Computed values

- sapphire (aluminum oxide), Ni_Al, q = 0, S = 1/2, approximately C1 symmetry: r²SCAN on HSE06 geometries net spin on all the Al atoms 0.01 electrons, net spin on all the Ni atoms 0.85 electrons, net spin on all the O atoms 0.14 electrons
- wurtzite aluminum nitride (space group P6_3mc), Ge_Al–O_N center, net charge +1, electron spin 1/2, roughly Cs local symmetry: PBEsol on HSE06 geometries (remark: this charge is never the stable one) net spin on all the Al atoms 0.09 electrons, net spin on all the Ge atoms 0.40 electrons, net spin on all the N atoms 0.35 electrons, net spin on all the O atoms 0.17 electrons